Simulation summary

the reaction SiBrCH3* → CH3* + SiBr* on Si-terminated ZrSi2(021) (axes c < a < b) by rev-vdW-DF2 (remark: this method missed its lab check) → reaction barrier measured from the adsorbed reactant 1.36 eV
splitting of chemisorbed SiFI₃ into adsorbed SiFI₂ and an iodine adatom on Si-terminated Mo₅Si₃(110) by r²SCAN+rVV10//rev-vdW-DF2 (remark: the same calculation in rev-vdW-DF2 missed its lab check) → reaction barrier measured from the adsorbed reactant 0.21 eV, transition-state energy relative to the gas-phase reactant -0.56 eV
decomposition of TaBr* to Ta* and Br* on the (110) surface of Al$_3$Ta, Al-terminated and precovered with 6.5 Al per nm², 1.4 nm² surface supercell by optB88-vdW//rev-vdW-DF2 (remark: the same calculation in rev-vdW-DF2 missed its lab check on clean surfaces' barriers; the barrier may be too high, as the path starts above the reactants' lowest state; the surface itself rearranges) → reaction barrier measured from the adsorbed reactant 0.98 eV, transition-state energy relative to that on the clean surface, both referenced to the gas phase -0.41 eV
the reaction MoH2(Cp)* → MoH(Cp)* + H* on Mo(321) by r²SCAN+rVV10//rev-vdW-DF2 (remark: the same calculation in rev-vdW-DF2 missed its lab check) → reaction barrier measured from the adsorbed reactant 0.28 eV
dissociation of adsorbed SiCl$_3$I into adsorbed SiCl$_2$I and Cl on the Co/Si-terminated CoSi$_2$(110) surface by r²SCAN+rVV10//rev-vdW-DF2 (remark: the same calculation in rev-vdW-DF2 missed its lab check; a lower path, on which other bonds change too, may exist) → reaction barrier measured from the adsorbed reactant 1.05 eV, transition-state energy relative to the gas-phase reactant 0.24 eV
SiH$_3$N(CH$_3$)$_2$(ad) → SiH$_2$N(CH$_3$)$_2$(ad) + H(ad) on RuSi(110) (CsCl prototype, Ru/Si-terminated) with TMM precoverage 2.1 nm⁻², 0.97 nm² cell, tmm: trimethylenemethane by RPBE//rev-vdW-DF2 (remark: an adsorbed state may be short-lived; it may split as it lands) → reaction barrier measured from the adsorbed reactant 0.38 eV
reaction Ti(CH3CH(CH3)O)4* → Ti(CH3CH(CH3)O)3(CH3C(CH3)O)* + H* on Si/Ti-terminated Ti5Si3(0001) by rev-vdW-DF2 (remark: this method missed its lab check; the program warned about an electronic state) → reaction barrier measured from the adsorbed reactant 0.57 eV, transition-state energy relative to the gas-phase reactant -3.16 eV
the reaction Rh(cod)(Cp)* → Rh(cod)* + (Cp)* on Rh(211) precovered with 7.9 NH per nm², 1.78 nm² cell, cod: 1,5-cyclooctadiene by r²SCAN+rVV10//rev-vdW-DF2 (remark: the same calculation in rev-vdW-DF2 missed its lab check on clean surfaces' barriers; the slab's lower magnetic state isn't used) → reaction barrier measured from the adsorbed reactant 1.94 eV, transition-state energy relative to the gas-phase reactant 0.66 eV
CH$_3$* → CH$_2$* + H* reaction on CH$_3$-precovered (5.2 CH$_3$/nm²) NiSi(111) with Ni/Si termination, 1.16 nm² surface supercell by rev-vdW-DF2 (remark: this method missed its lab check on clean surfaces' barriers) → reaction barrier measured from the adsorbed reactant 0.78 eV, transition-state energy relative to that on the clean surface, both referenced to the gas phase 0.49 eV
reaction Al(CH3CH(CH2)CH3)(acac)* → Al(CH3CH(CH2)CH3)* + acac* on Al-terminated NiAl(100), acac: acetylacetonate by RPBE//rev-vdW-DF2 → reaction barrier measured from the adsorbed reactant 0.73 eV
reaction Ir(C2H4)2(acac)* → Ir(CH3C(O)CC(CH3)O)(C2H4)2* + H* on Ir(211) precovered with 7.7 CO per nm², 1.82 nm² cell, acac: acetylacetonate by optB88-vdW//rev-vdW-DF2 (remark: the same calculation in rev-vdW-DF2 missed its lab check on clean surfaces' barriers) → reaction barrier measured from the adsorbed reactant 1.09 eV, transition-state energy relative to the gas-phase reactant -0.06 eV, transition-state energy relative to that on the clean surface, both referenced to the gas phase 2.24 eV
the reaction Ni(cyclo[CCHCHCHCH])(Cp)* → Ni(Cp)* + cyclo[CCHCHCHCH]* on Al-terminated Ni2Al3(10-11) by r²SCAN+rVV10//rev-vdW-DF2 (remark: the same calculation in rev-vdW-DF2 missed its lab check; the barrier may be too low, as DFT didn't follow the whole path) → reaction barrier measured from the adsorbed reactant 0.41 eV
reaction Pt(CH3)3(Cp)* → Pt(CH2)(CH3)2(Cp)* + H* on Si-terminated PtSi(011) (axes b < a < c) precovered with 5.7 I per nm², 1.58 nm² surface supercell by RPBE//rev-vdW-DF2 (remark: the surface itself rearranges; the reactant is unbound in this method, so this means little) → reaction barrier measured from the adsorbed reactant 3.17 eV
loss of one H atom from adsorbed CH$_3$CH(CH$_3$)OH to the Ru(0001) surface, leaving CH$_3$CH(CH$_2$)OH* and H*, at a CH$_2$CHCHCH$_2$ precoverage of 2.0 per nm², 1.02 nm² surface supercell by r²SCAN+rVV10//rev-vdW-DF2 (remark: the same calculation in rev-vdW-DF2 missed its lab check on clean surfaces' barriers) → reaction barrier measured from the adsorbed reactant 0.78 eV, transition-state energy relative to that on the clean surface, both referenced to the gas phase 0.48 eV
the reaction WOF* → WF* + O* on Si-terminated tetragonal WSi2(112) precovered with 9.6 O per nm², 1.24 nm² cell by optB88-vdW//rev-vdW-DF2 (remark: the same calculation in rev-vdW-DF2 missed its lab check on clean surfaces' barriers; the surface itself rearranges; the layer rearranges into a higher form than its reference, and a lower one may exist; the layer has a lower arrangement that the search missed; the barrier may be too high, as the path starts above the reactants' lowest state; the saddle has no imaginary mode on a rigid slab; the search may have missed a lower arrangement of the layer; may include a further rebuilding of the surface; the barrier may be too low, as DFT didn't follow the whole path) → reaction barrier measured from the adsorbed reactant 2.10 eV
SiF$_3$CH$_3$* dissociation to SiF$_2$CH$_3$* and F* on C54-phase TiSi$_2$(131) with mixed Si/Ti termination (indexed with a < b < c) by RPBE//rev-vdW-DF2 (remark: DFT didn't follow the whole path) → reaction barrier measured from the adsorbed reactant 0.54 eV, transition-state energy relative to the gas-phase reactant 0.35 eV